Computed values

* Cs4GaI5 (I4): DFT-LDA (remark: doubtful: it includes the strain energy of another functional's geometry) E_form -1.52 eV per atom
* Y2ScIn2 (Immm): HSE (remark: doubtful: it includes the strain energy of another functional's geometry) E_form -0.49 eV per atom